- Al(hfac)(CH3)2 adsorbed on Al/Cu-terminated θ-CuAl2(101), hfac: hexafluoroacetylacetonate: rev-vdW-DF2 (remark: some starts fell apart, so it may be short-lived) largest C-F bond length inside the adsorbate 1.37 Å